Calculated properties

compound; symmetry; system; functional; remark; result
a free-standing (100) film of 6 cation layers cut from antipolar orthorhombic (Pbca) HfO2; -; indexed on a 10.0 × 5.2 × 5.0 Å cell, with 1 NH3 taken up on each face per 26 Å² cell; one-shot HSE06 on r²SCAN+rVV10 orbitals and geometries; not checked against measurements; "surface energy σ (mean of both faces, relative to the crystal and free NH3 at 0 K) 1.08 J/m^2; excess energy over the bulk monoclinic (P21/c) polymorph and free NH₃ molecules at 0 K 353.7 meV per cation; bulk energy difference ΔE, parent phase minus monoclinic (P21/c) phase 56.9 meV per cation; adsorption energy per NH₃ relative to the bare film (negative if favorable) -1.432 eV"
low-density amorphous InGaZnO₄ (4.75 g/cm³); -; "O atom (of a hydroxyl; neighbours Zn at 2.05 Å (which has 5 O), In at 2.21 Å (5 O), In at 2.37 Å (6 O); H at 0.981 Å; 0.98 Å from the defect) at interstitial H (charge +1; as a hydroxyl; nearest metals In at 2.6 Å, In at 2.6 Å, Zn at 2.8 Å, In at 2.8 Å and Zn at 3.0 Å), 1 eV smearing, energy calibration from the experimental ZnO peak position"; r²SCAN with a full core hole; "not checked against measurements; a learned potential made the glass"; "maximum cross-section σ_max of the 1st of 3 O K-edge absorption peaks 1.20 Mb; O K-edge XAS intensity at the top of peak 2 of 3 (as a cross section) 1.08 Mb; absolute height of the 3rd of 3 oxygen K-edge absorption peaks 0.39 Mb"
a-SiO₂ slab with 4.1 surface OH per nm²; -; "reaction [C4H12NSi]* + Mo(CO)6 → [C4H12NSi]Mo(CO)5* + CO at a full inhibitor layer of bis(dimethylamino)dimethylsilane (bound by SiMe2(NMe2)2 + H* → SiC4H12N* + C2H7N; 2.1 per nm²), less one molecule per cell,, 1.45 nm² periodic slab model"; r²SCAN+rVV10; "an unconfirmed saddle; one patch of a glass that a learned potential made; the reference layer relaxed to a lower form; the slab has a lower form"; "atoms-in-molecules (AIM) charge of the reacting N atom at the transition state -1.49 e; atoms-in-molecules (AIM) charge of the reacting Mo atom at the transition state 1.42 e; atoms-in-molecules (AIM) charge of the reacting C atom at the transition state 1.13 e"
Σ39 (111) twist grain boundary in fcc Al; -; -; RPBE; not checked against measurements; work of separation 1.26 J/m^2
Ru (ruthenium metal); No. 194; randomly distributed O interstitials, concentration of 12.0 per 100 host sites; GGA-PBEsol; -; "D_calc 11.8 g/cm³; volume change relative to the perfect crystal with the same number of lattice sites (uncertainty at least 0.5 percentage points) 9.2 %"
C interstitial at the asymmetric Σ23 (5 1̄4 3)/(5̄ 1̄3 6) grain boundary in bcc Mo (40.5° misorientation); -; site ranked 2 of 82 by stability with a machine-learned interatomic potential (1 = most stable), 0.66 solute atoms/nm²; LAK + Landauer transport; the same calculation in r2SCAN missed its lab check on pure metals' clean boundaries; "additional specific resistance due to the solute 0.080 fΩ m²; specific resistance 1.06 fΩ m²; average reflection probability R for electrons incident from the (5 1̄4 3) grain 55.7 %; average reflection probability R for electrons incident from the (5̄ 1̄3 6) grain 54.9 %; Landauer conductance divided by cross-sectional area 0.5240 ×10¹⁵ S/m²"
Si(100)-(2×1) slab with one OH at the same end of every dimer in a row and one H at the opposite end; -; "C atom (in C3H6O2; bonded to 2 O and C, and to Si of the surface) of reacted EtCOOH (inserted into a surface Si-Si bond), adsorbed at an areal density of 0.85/nm²"; r²SCAN ΔSCF on r²SCAN+rVV10 geometries; "not checked against measurements; other products may be lower"; "core-level C 1s binding-energy shift (relative to C bonded to 2 O and C in gaseous EtCOOH) -3.26 eV; initial-state part of the C 1s shift (relative to C bonded to 2 O and C in gaseous EtCOOH) -0.25 eV; final-state (screening) part of the C 1s shift (relative to C bonded to 2 O and C in gaseous EtCOOH) -3.01 eV"
gas-phase dissociative ionization e⁻ + MoO2MeCl → Mo(O)MeCl + O⁺ + 2 e⁻; -; -; r²SCAN-D4//ωB97X-D3(BJ); not checked against measurements; reaction threshold energy from thermochemistry at 0 K 20.39 eV
β-Si3N4; P63/m; As on N's site, charge -1, spin 1/2, on the N site with 3 Si at a mean 1.74 Å, about C1 symmetry, nucleus: Si with 4 N at 1.72 to 1.80 Å and 1 Si at 2.44 Å, 2.44 Å from the atom with the most spin; HSE; "this charge is never the stable one; the isotropic part lacks core polarization"; "smallest-magnitude principal value of the ²⁹Si hyperfine tensor -16.7 MHz; intermediate-magnitude principal value of the ²⁹Si hyperfine tensor -16.8 MHz; largest-magnitude principal component of A(²⁹Si) -67.6 MHz"
amorphous indium gallium zinc oxide with an atomic ratio of In:Ga:Zn = 1:1:4; -; "O atom (bonded to 1 Ga and 3 Zn; 2.62 Å from the defect) at an O vacancy (charge 0; the missing O was bonded to 1 Ga and 3 Zn; nearest metals Zn at 1.5 Å, Ga at 1.6 Å, Zn at 2.2 Å, Zn at 2.6 Å and Zn at 2.8 Å)"; r²SCAN; "such values missed their lab check; a learned potential made the glass; includes a lasting rearrangement of the glass"; "NQCC C_Q for ¹⁷O -3.71 MHz; EFG asymmetry parameter η 0.66"
gas-phase reaction MoF6 + SiH4 → MoHF5 + SiH3F; -; -; transition-state theory on r²SCAN-D4//PBE0-D3(BJ); not checked against measurements; "log10 of the effective first-order rate constant in s⁻¹ for 100 Pa of coreactant at 200 °C -6.8; log10 of the effective first-order rate constant in s⁻¹ for 100 Pa of coreactant at 300 °C -5.0; log10 of the effective first-order rate constant in s⁻¹ for 100 Pa of coreactant at 400 °C -3.8"
hydroxylated α-Al₂O₃ substrate, (0001) face, bridging OH site density 15.3 nm⁻²; -; "reaction O-Hf(NEtMe)3* + H2O → O-Hf(NEtMe)2(OH)* + HNEtMe (co-reactant's ligand exchange; following O-H* + Hf(NEtMe)4 → O-Hf(NEtMe)3* + HNEtMe; the grafted Hf is bonded to one O and two OH of the surface), 1.37 nm² simulation cell"; rev-vdW-DF2//r²SCAN+rVV10; not checked against measurements; "reactant adsorption energy (negative if bound) -0.63 eV; energy of reaction between isolated reactants and isolated products -0.72 eV; reaction energy ΔE, separated reactants → separated products, at the most favorable site found -0.80 eV; energy of reaction from isolated reactants to adsorbed products, before any product desorbs -1.19 eV; E_des (product) 0.47 eV"
aqueous [Zn(C5H7O2)(H2O)4]⁺; -; "octahedral, singlet, ligand bound by 2 carbonyl O; ligand, in any protonation state: acetylacetonate"; ωB97M-V/SMD//B3LYP-D4 with no outer waters; -; "E(HOMO) -8.770 eV; LUMO eigenvalue (state may have diffuse character) 0.451 eV; Gibbs energy of solvation in a continuum solvent -291.3 kJ mol⁻¹; μ (center-of-mass origin) 7.46 D"
H_i in a-In-Ga-O (In:Ga = 2:1); -; -; DD-PBE0; "a learned potential made the glass; not checked against measurements; only 12 of 32 sites gave a value; in r2SCAN it would probably ionise first at some sites; a larger cell would probably lower r2SCAN's barrier at most sites"; SD over sites of the lowest one-hop barrier from H on a metal to a hydroxyl, charge state -1 0.54 eV
gallium-doped SiGe (F-43m) with a dopant concentration of 8.7×10²⁰ atoms/cm³ (3.7% of the silicon replaced); -; atomically ordered alloy, neutral dopants on a regular lattice, r2SCAN cell of the dopant-free crystal, SOC off; TASK on r²SCAN geometries; not checked against measurements; calculated host E_g without dopants 1.106 eV
reaction IrCp(CO)2(g) + 23/4 O2(g) → Ir(s) + 5 CO2(g) + 2 CO(g) + H2(g) + 3/2 H2O(g); -; -; rev-vdW-DF2; this method missed its lab check, putting depositions too far uphill; "ΔE_rxn (electronic) -22.80 eV; reaction free energy ΔG(T = 200 °C, p_i = 1 bar for each gas) -24.50 eV; reaction free energy ΔG(T = 300 °C, p_i = 1 bar for each gas) -24.83 eV; reaction free energy ΔG(T = 400 °C, p_i = 1 bar for each gas) -25.17 eV"